Computed values

hybrid DFT (HSE06) predicts that Ag2InAlTe4 (I-4) has a calculated band gap of 1.5 eV. r2SCAN0 predicts that tetragonal Ag₈Bi₇ScF₃₂ (I4/mmm, tetragonal) has a magnetic moment per atom of 0.0 Bohr magnetons per atom.